Calculated properties

Sn$_2$As$_3$P (space group #8) was studied in HSE06, where its magnetic moment per atom equals 0.00 Bohr magnetons per atom.
AgCuO$_2$ (space group #12) was studied in r2SCAN+U, where its ρ$_{calc}$ equals 7.08 g/cm³ and its density of states at the Fermi energy equals 0.13 per eV per atom.
Within r²SCAN, Pa$_3$Ru$_2$RhSn$_3$ (space group #189) is found to have a mean atomic volume of 21.0 A^3/atom.
Within HSE06, YBe$_3$O$_3$F$_3$ (space group #146) is found to have a calculated minimum direct energy gap of 7.14 eV and a calculated band gap with SOC of 7.13 eV.
LiVRhIn (space group #216) was studied in r²SCAN, where its ΔH$_f$ equals -0.30 eV per atom.
Within r²SCAN, Pd$_3$S$_8$ (space group #148) is found to have a bulk modulus K of 76 GPa.
Within r²SCAN, the (120) surface of ZnAl$_3$As$_3$S (space group #31) is found to have a γ$_{surf}$ of 0.69 J/m².
Within Boltzmann transport with scattering in proportion to the density of states (r2SCAN's bands fitted to HSE06's, with spin-orbit coupling), ScGeSbTe$_4$ (space group #62) (temperature: 900, bands: hse06) is found to have an undoped Seebeck coefficient at 900 K (scattering rate proportional to the DOS) of 192 μV/K.